Computed values

According to LAK, Fe2BaO4 (P6322, #182) has a largest atomic spin magnetic moment of 3.802 μ_B. As measured, Fe2BaO4 (Cmc21) has an ordered moment of 4.58 μB (for Fe).

According to revPBE, Ni3ZrGeSi3 (Pm, #6) has a N(E) within ~0.2 eV of EF of 0.383 states/eV per atom.

At the PBE level, Ta2LiKO6 (R3, #146) shows a calculated VBM–CBM gap of 2.90 eV.

At the GFN1-xTB (tight binding) level, Al3Ga3NAs5 (Pm, #6) (+1.2% uniaxial strain along [001]) shows an E(ε) − E(0) of 0.825 meV per atom and a σ (uniaxial, tension positive) of 1.059 GPa.